| Formula | Space group | Theory | L* (CIELAB colour) | a* | Colour coordinate b* | C* (CIELAB color) |
|---|---|---|---|---|---|---|
| PaIrAl5 | P4/mmm, no. 123 | DFT-r2SCAN | 79 | 3 | 2 | 3 |